Calculated properties

crystal & space group & system & functional & theoretical band gap [eV] & experiment \\
\hline
AgCs$_{4}$I$_{3}$ & Cmmm, no. 65 & under 2 GPa pressure & LDA & 2.29 & - \\
BaBi2O6 & P-31m & - & HISS & 3.60 & optical gap = 1.93 eV (diffuse reflectance) \\
Ga$_{4}$PAs$_{2}$Sb & R3m, no. 160 & - & HSE06 & 0.37 & - \\
Zr2AuAl2 & P4/mbm & - & r2SCAN & 0.00 & - \\
Al$_{3}$Zn$_{3}$SbAs$_{2}$Se$_{3}$ & Cm, no. 8 & - & DSH & 2.19 & - \\
CaHfO3 & R3c & - & rSCAN & 5.07 & - \\
Li$_{2}$RbPBr$_{6}$ & R$\bar{3}$, no. 148 & - & HSE06 & 3.63 & - \\
ZrYF$_{6}$ & Fm$\bar{3}$m, no. 225 & uniaxial [110] strain of +1.5% & r2SCAN & 0.00 & - \\